* α-cristobalite SiO2(101) with 4.9 single silanols per nm², O atom (in H5O3Si2; bonded to 2 O) of the adsorbed product of the step O-SiH2(SiH3)* + O3 → O-SiH(SiH3)(OOOH)* (earlier: Si3H8 binds at O-H and loses SiH3 as SiH4), coverage 0.61 per nm²: r2SCAN ΔSCF on r2SCAN+rVV10 geometries (remark: its lab check passed, but had no case like this; the product may have lower forms) initial-state term of ΔE_B(O 1s) relative to the substrate line 3.10 eV